monoclinic Co<sub>2</sub>Pt (C2/m, no. 12) (moments aligned in the same direction) was studied in DFT-PBEsol, where its average volume per atom equals 12 Å³/atom.

Within hybrid DFT (HSE06), tetragonal Ba<sub>2</sub>TiSnO<sub>6</sub> (P4/mmm, no. 123) (+1.5% strain applied along the [001] axis) is found to have a computed bandgap energy of 3.2 eV.

BaCaCdSb2 (Cmc21) was studied in M11, where its computed bandgap energy equals 5.3 eV.

Within DFT (r2SCAN), MoSeTe (Cm) (-1.5% biaxial strain in the (100) plane) is found to have an orientationally averaged effective hole mass (harmonic average) of 0.991 m0.

Ti3PtS8 (R-3m) (+1.5% biaxial strain in the (0001) plane) was studied in evGW@r2SCAN, where its computed bandgap energy equals 1.4 eV.

tetragonal CO<sub>2</sub> (P4<sub>2</sub>/mnm, no. 136) (at a pressure of 2 GPa) was studied in r2SCAN+D3(BJ), where its lowest ω<sub>opt</sub>(Γ) (< 0 if imaginary) equals 129.1 cm^-1.

Within SCAN+rVV10, orthorhombic Hf<sub>3</sub>InO (Cmcm, no. 63) (ε<sub>biax</sub> = +3% in the (001) plane) is found to have an electronic DOS in a window of about ±0.2 eV centered on the Fermi energy of 0.501 states/eV per atom.

Within AM05, hexagonal InAl<sub>2</sub>C (P6<sub>3</sub>/mmc, no. 194) is found to have an average volume per atom of 15 Å³/atom.